Simulation summary

ωB97X predicts that CuGaI4 (I-4, #82) (under an applied pressure of 2 GPa) has a theoretical band gap of 7.22 eV. r²SCAN predicts that La6Cu3Ni (Amm2) (+0.5% uniaxial strain along [010]) has a lowest ω_opt(Γ) (< 0 if imaginary) of -34.94 cm⁻¹. r²SCAN gives Mg5TaO6 (C2/m) (remark: doubtful: a missing or small moment may come from starting with too little spin, or none) a ρ_calc of 5.570 g/cm³, a ⟨dNN⟩ of 2.067 Å, a length of lattice vector a of 5.153 Å, a b-axis lattice constant of 9.500 Å, a unit-cell parameter c of 5.164 Å and a β angle of the conventional unit cell of 110.0 deg. MACE-MPA-0 (machine-learned potential) predicts that In2MnZnF6 (Fm-3m, #225) (remark: without LO-TO splitting) has a highest phonon wavenumber at q = 0 (without LO–TO splitting) of 422 cm⁻¹.